DFT results

When an O atom (bonded to N) of intact adsorbed N2O on (2×2)-O/Ru(0001) (0.25 ML, hcp hollow) (coverage 0.99 × 10¹⁴ cm⁻²) is calculated with RPBE ΔSCF on r2SCAN+rVV10 geometries (remark: not checked against measurements; at best metastable, as a reacted form is lower), the ΔBE(O 1s) vs. O bonded to N in N2O(g) (adsorbate-free surface work function Φ added) is -3.26 eV.

When an O atom (bonded to C, and to Mo of the surface) of intact adsorbed RuCpEt(CO)2 on adsorbate-free Mo (110) facet (coverage 0.89 × 10¹⁴ cm⁻²) is calculated with RPBE ΔSCF on r2SCAN+rVV10 geometries (remark: not checked against measurements), the core-level O 1s binding-energy shift (relative to O bonded to C in gaseous RuCpEt(CO)2, after adding the adsorbate-free surface's work function) is -3.28 eV.

We ran r2SCAN ΔSCF on an O atom (neighbours Ga at 1.88 Å (which has 4 O), Ga at 1.91 Å (4 O), Zn at 2.06 Å (4 O), Zn at 2.40 Å (4 O); 2.29 Å from the defect) at an O vacancy (charge 0; the missing O was bonded to 1 In, 1 Ga and 1 Zn; nearest metals Zn at 2.2 Å, In at 2.2 Å, Ga at 2.6 Å, Zn at 3.2 Å and Zn at 3.3 Å) in low-density amorphous structure of InGaZnO4 at 5.53 grams per cubic centimetre (remark: not checked against measurements; a learned potential made the glass; it may ionize in a larger cell) and found that its EB(O 1s) − ⟨EB(O 1s, defect-free film)⟩ is 1.25 eV.

We ran HSE06 ΔSCF on an O atom (bonded to 1 Ga at 1.88 Å, 2 Zn at 1.95 to 2.05 Å and 1 In at 2.31 Å; 5.3 Å from the defect's centre; 6.9 Å into the amorphous In3GaZn2O8 from the interface) at an O vacancy with added 2 F (charge 0; 6.6 Å into the amorphous In3GaZn2O8 from the interface) in a stack of amorphous In3GaZn2O8 capped with amorphous Al2O3 (remark: atoms' shifts narrowly missed their lab check; one small model of the interface; includes a wider rearrangement of the stack) and found that its O 1s CLS vs. the same atom with the defect absent is 0.71 eV.

When an O atom (bonded to 2 Si at 1.62 to 1.65 Å with an angle of 137°; 2.2 Å from the defect's centre; 1.9 Å into the amorphous SiO2 from the interface) at a Si dangling bond (backed by three O) with added Cl (charge 0; 2.9 Å into the amorphous SiO2 from the interface) in a stack of SiO2 on Si(001) is calculated with r2SCAN ΔSCF on HSE06 geometries (remark: atoms' shifts narrowly missed their lab check; one small model of the interface), the O 1s binding energy shift relative to the average inside the defect-free amorphous SiO2 is -0.34 eV.

We ran PBEsol ΔSCF on r2SCAN geometries on Si on La's site in hexagonal La2O3 [P-3m1] (charge +1, atom: O with 5 La at 2.38 to 2.86 Å, 3.6 Å from the defect) (remark: such values missed their lab check) and found that its O 1s core-level shift relative to the same site in the perfect crystal is -0.18 eV and its O 1s core-level binding energy shift relative to the average over O sites in the perfect crystal is -0.43 eV.

We ran r2SCAN ΔSCF on r2SCAN+rVV10 geometries on an O atom (in C4CoO4; bonded to C, and to Si of the surface) of reacted Co2(CO)8 (split into 2 × C4CoO4 (on Co and Si)) on bare CoSi2(111), ending in a Si-Co-Si trilayer (coverage 0.91 per nm²) (remark: not checked against measurements; other products may be lower) and found that its shift in oxygen 1s binding energy, referred to the vacuum level by adding the adsorbate-free surface's work function, from the average for nonequivalent C-bonded O atoms in Co2(CO)8 vapor is -2.31 eV, its initial-state part of the O 1s shift (relative to O bonded to C in gaseous Co2(CO)8, the mean over its unlike such atoms, after adding the adsorbate-free surface's work function) is 0.17 eV and its final-state (screening) part of the O 1s shift (relative to O bonded to C in gaseous Co2(CO)8, the mean over its unlike such atoms, after adding the adsorbate-free surface's work function) is -2.48 eV.

When a C–Na defect pair (C_O–Na_i) in alpha-quartz silicon(IV) oxide (charge -1, atom: O with 1 Si at 1.55 Å and 1 Na at 2.17 Å, 1.8 Å from the defect) is calculated with r2SCAN ΔSCF (remark: such values missed their lab check), the O 1s core-level shift (CLS) referenced to the ideal bulk crystal is -4.33 eV, the initial-state contribution to the O 1s core-level shift relative to the perfect crystal is -3.89 eV and the screening contribution to the O 1s binding-energy shift with respect to the pristine crystal is -0.44 eV.

We ran PBEsol ΔSCF on HSE06 geometries on an O atom (bonded to 3 Al at 1.78 to 1.93 Å; 2.6 Å into the amorphous Al2O3 from the interface) in a stack of Al2O3/As-terminated GaAs(001) (remark: atoms' shifts narrowly missed their lab check; one small model of the interface) and found that its O 1s chemical shift from the average binding energy in the bulk-like region of the amorphous Al2O3 is 0.04 eV, its initial-state O 1s core-level shift with respect to the average line position inside the a-Al2O3 is 0.26 eV and its final-state contribution to the O 1s core-level shift relative to the mean line inside the amorphous Al2O3 is -0.22 eV.

We ran HSE06 ΔSCF on r2SCAN geometries on an O atom (neighbours In at 2.12 Å (which has 5 O), In at 2.23 Å (6 O), In at 2.40 Å (6 O), In at 2.43 Å (6 O); 1.73 Å from the defect) at an O vacancy holding one H (charge +1; as H on metal; the missing O was bonded to 4 In; nearest metals In at 2.2 Å, In at 2.3 Å, In at 2.5 Å, In at 2.7 Å and Zn at 2.9 Å) in amorphous In-Zn oxide (In:Zn = 5:1) (remark: not checked against measurements; a learned potential made the glass; without the cell's charged background, about 0.2 eV higher per unit of positive charge) and found that its EB(O 1s) − ⟨EB(O 1s, defect-free film)⟩ is 0.10 eV.

When H at an interstitial site in corundum (aluminum(III) oxide) (charge -1, atom: O with 4 Al at 1.84 to 2.16 Å, 3.5 Å from the defect) is calculated with PBEsol ΔSCF on r2SCAN geometries (remark: such values missed their lab check), the O 1s core-level shift (CLS) referenced to the ideal bulk crystal is -0.59 eV.

We ran LAK ΔSCF on r2SCAN geometries on an O atom (neighbours Ga at 2.01 Å (which has 4 O), Ga at 2.01 Å (4 O), Zn at 2.06 Å (4 O), Zn at 2.14 Å (4 O); 2.21 Å from the defect) at an O vacancy (charge +2; the missing O was bonded to 1 In, 1 Ga and 2 Zn; nearest metals Zn at 2.1 Å, Zn at 2.2 Å, In at 2.4 Å, Ga at 2.5 Å and In at 3.0 Å) in amorphous InGaZnO_x (In/Ga/Zn molar ratio 2/1/3) (remark: not checked against measurements; a learned potential made the glass; without the cell's charged background, about 0.2 eV higher per unit of positive charge) and found that its EB(O 1s) − ⟨EB(O 1s, defect-free film)⟩ is 1.22 eV.

When an O atom (neighbours Ga at 1.86 Å (which has 4 O), Ga at 1.92 Å (5 O), In at 2.13 Å (5 O)) in amorphous InGaZnO_x (In/Ga/Zn molar ratio 1/3/2) (pristine, quenched model 7) is calculated with HSE06 ΔSCF on r2SCAN geometries (remark: not checked against measurements; a learned potential made the glass), the EB(O 1s) − ⟨EB(O 1s, defect-free film)⟩ is 0.11 eV.

We ran HSE06 ΔSCF on an O atom (bonded to 3 Al at 1.76 to 1.85 Å; 6.7 Å into the amorphous Al2O3 from the interface) in a stack of Si(001) with an overlayer of Al2O3 (remark: atoms' shifts narrowly missed their lab check; one small model of the interface) and found that its O 1s chemical shift from the average binding energy in the bulk-like region of the amorphous Al2O3 is 0.17 eV.

We ran HSE06 ΔSCF on an O atom (bonded to 3 Hf at 2.05 to 2.22 Å; 7.6 Å into the amorphous HfSiO4 from the interface) in a stack of Si(001) with an overlayer of HfSiO4 (remark: atoms' shifts narrowly missed their lab check; one small model of the interface) and found that its O 1s chemical shift from the average binding energy in the bulk-like region of the amorphous HfSiO4 is -0.52 eV.

We ran r2SCAN ΔSCF on HSE06 geometries on an O atom (bonded to 2 Si at 1.60 to 1.68 Å with an angle of 147°; 2.6 Å from the defect's centre; at the Si0.75Ge0.25/SiO2 interface at the channel's upper face) at interstitial H (charge +1; 0.9 Å into the Si0.75Ge0.25 from the Si0.75Ge0.25/SiO2 interface at the channel's upper face) in a stack of HfO2/SiO2 on s-Si0.75Ge0.25(001) (pseudomorphic to Si) (remark: atoms' shifts narrowly missed their lab check; one small model of the interface; the alloy is an ordered stand-in) and found that its O 1s core-electron binding energy (CEBE) minus its mean inside the amorphous SiO2 on the channel's top face without the defect is -0.07 eV.

When an O atom (bonded to Mo, and to Hf of the surface) of intact adsorbed MoO2Cl2 on fluorinated monoclinic HfO2(001) surface with 7.6 bridging F atoms per nm² (coverage 0.95 × 10¹⁴ cm⁻²) is calculated with HSE06 ΔSCF on r2SCAN+rVV10 geometries (remark: not checked against measurements; one of several forms of this termination; the surface is metastable, as it has a lower form; partly dissociated, with a bond stretched by over 18%), the O 1s core-level shift with respect to Mo-bound O in gaseous MoO2Cl2 is -1.48 eV.

When an added O atom (bonded to 4 Ti at 1.91 to 2.00 Å; 2.6 Å into the electrode from the electrode's outer plane that the polarization points towards) at interstitial O (2.6 Å into the electrode from the electrode's outer plane that the polarization points towards) in a stack of orthorhombic Hf0.5Zr0.5O2 capacitor with TiN(111) electrodes and an excess of 5.6 oxygen atoms per nm² is calculated with LAK ΔSCF on r2SCAN geometries (remark: atoms' shifts narrowly missed their lab check; one small model of the interface; the oxide has a head-to-head domain wall; the shift's zero is unsure by a few tenths of an eV; includes this model's interface dipole), the core-level O 1s binding-energy shift (relative to the mean line 3 to 5.5 Å from the metal in the orthorhombic Hf0.5Zr0.5O2 without the defect) is -1.69 eV.

When an O atom (bonded to 2 Hf at 1.92 to 1.96 Å with an angle of 110°; 2.4 Å into the monoclinic HfO2(001) from the electrode's outer plane) in a stack of monoclinic HfO2(001) between TaC(001) electrodes is calculated with PBEsol ΔSCF on r2SCAN geometries (remark: atoms' shifts narrowly missed their lab check; one small model of the interface; the shift's zero is unsure by a few tenths of an eV), the EB − ⟨EB⟩ for O 1s (average taken in monoclinic HfO2(001), 3–5.5 Å from the metal) is -0.89 eV, the O 1s initial-state shift with respect to the average binding energy in monoclinic HfO2(001) at 3–5.5 Å from the metal is -0.76 eV and the final-state component of ΔEB(O 1s) relative to the average over sites 3–5.5 Å from the metal in monoclinic HfO2(001) is -0.13 eV.

When an O atom (bonded to 3 Al at 1.81 to 1.85 Å; 2.6 Å from the defect's centre; 5.0 Å into the amorphous Al2O3 from the interface at the Ga face (0001) of GaN) at an O vacancy (charge +2; 3.6 Å into the amorphous Al2O3 from the interface at the Ga face (0001) of GaN) in a stack of Al2O3 on GaN(0001) is calculated with HSE06 ΔSCF (remark: atoms' shifts narrowly missed their lab check; one small model of the interface; the glass has partly ordered; includes a wider rearrangement of the stack), the O 1s binding energy shift relative to the average inside the defect-free amorphous Al2O3 is 0.97 eV.

We ran r2SCAN ΔSCF on Sb on the Y site in bixbyite yttrium sesquioxide (charge 0, on the Y site with 6 O at 2.28 Å, atom: O with 3 Y at 2.17 to 2.26 Å and 1 Sb at 2.52 Å, 2.5 Å from the defect) (remark: such values missed their lab check) and found that its O 1s core-level shift (CLS) referenced to the ideal bulk crystal is -0.42 eV, its initial-state contribution to the O 1s core-level shift relative to the perfect crystal is -0.20 eV and its screening contribution to the O 1s binding-energy shift with respect to the pristine crystal is -0.22 eV.

We ran r2SCAN ΔSCF on a Si–vacancy defect pair (Si_In–V_O) in bixbyite diindium trioxide [Ia-3, no. 206] (charge +3, on the In site with 6 O at 2.13 to 2.23 Å, atom: O with 1 Si at 1.66 Å and 3 In at 2.38 to 2.43 Å, 1.7 Å from the defect) (remark: such values missed their lab check) and found that its O 1s core-level shift (CLS) referenced to the ideal bulk crystal is 1.72 eV, its initial-state contribution to the O 1s core-level shift relative to the perfect crystal is 1.26 eV and its screening contribution to the O 1s binding-energy shift with respect to the pristine crystal is 0.46 eV.

When an O atom (in OH; bonded to H, and to Si of the surface; accepting an H bond from N) of reacted H2O (split into OH (on Si) and H (on N)) on amorphous Si3N4 with 4.3 F and 4.3 NH per nm² (coverage 0.86 × 10¹⁴ cm⁻²) is calculated with PBEsol ΔSCF on r2SCAN+rVV10 geometries (remark: not checked against measurements; one small patch, and a learned potential made the glass; the surface is metastable, as it has a lower form; other products may be lower), the EB(O 1s) − EB(O 1s of O bonded to 2 H in gas-phase H2O) is -1.30 eV.

We ran LAK ΔSCF on r2SCAN geometries on an O atom (neighbours In at 2.16 Å (which has 6 O), In at 2.19 Å (5 O), In at 2.21 Å (5 O), In at 2.41 Å (6 O); 1.77 Å from the defect) at an O vacancy (charge +2; the missing O was bonded to 3 In; nearest metals In at 1.7 Å, In at 2.3 Å, In at 2.4 Å, In at 3.1 Å and In at 3.3 Å) in amorphous In-Ga-Zn oxide (In:Ga:Zn = 10:1:1) (remark: not checked against measurements; a learned potential made the glass; includes a lasting rearrangement of the glass; without the cell's charged background, about 0.2 eV higher per unit of positive charge) and found that its EB(O 1s) − ⟨EB(O 1s, defect-free film)⟩ is 0.28 eV.